Formula; Symmetry; System; measured; Method; Remark; Result
GeBiGaTe4; C2/m, monoclinic; freestanding sheet, 2 layers; -; r2SCAN+SOC; -; valence band maximum below the vacuum level 4.8 eV
VO; P4/nmm, tetragonal; -; VO (rock-salt, Fm-3m): density = 5.758 g/cm³ (287 K); DFT-PBEsol; -; "lattice parameter along the a axis 2.790 Å; lattice parameter c 4.470 Å; ρ_calc 6.390 g/cc; mean nearest-neighbour (NN) spacing 2.035 Å; minimum atomic pair distance r_min 2.035 Å"
Pb2SeTe; Pmn21; (110) surface, 12.6 Å film; -; DFT-PBEsol; -; valence band maximum below the vacuum level 4.6 eV
LaNiSiN; P4/nmm, tetragonal; (100) surface plane, 9.5 Å film; -; DFT (LDA); doubtful: it includes the strain energy of another functional's geometry; surface energy 1.8 J/m^2
ordered InP0.625As0.375; Cm, monoclinic; iron substituting for indium (FeIn) (site 5 of 6), 1 in 16; -; GW (G₀W₀@r2SCAN); doubtful: the step to a band edge, which was taken from another method's bands, may not hold here; "calculated largest energy gap near the Fermi level 0.740 eV; calculated highest occupied to lowest unoccupied eigenvalue gap 0.740 eV"
PtAu3; Pmmm, orthorhombic; (110) surface plane, 7.0 Å film; -; DFT-PBEsol; -; calculated band-gap energy 0.0 eV
Sn2ZnO3; Pmn21, orthorhombic; neutral oxygen vacancy defect (VO) (next to 2 Sn and 1 Zn), 24-atom cell, from the pure elements; -; DFT-HSE06; doubtful: it includes the strain energy of another functional's geometry; energy of formation 3.4 eV
AuAlS2; C2/c, monoclinic; (001) surface plane, 8.8 Å film; -; DFT-r2SCAN; -; surface energy 0.4 J/m^2